First-principles data

crystal & symmetry & case & method & specific surface energy [J m⁻²] \\
\hline
trigonal S7 V4 & P-3, trigonal & (11-21) slab & DFT (r2SCAN) & 0.45 \\